Computed values

According to PBEsol, GeSe3 (P21/m) has an average DOS within approximately ±0.2 eV of the Fermi level of 0.077 states/eV per atom.